[r2SCAN+rVV10] hydroxylated m-ZrO₂(1̄11) at a bridging OH coverage of 4.5 nm⁻², surface O atom (bonded to 3 Zr, and to C of the adsorbate; 0.6 Å below the adsorbate-free surface's top heavy atom) beside intact adsorbed hexafluorobutadiene, coverage 0.75 per nm²: O-Zr bond length (min) = 2.22 angstrom, maximum bond distance r_max(O–Zr) = 2.71 angstrom, d(O–C_ads) = 1.34 angstrom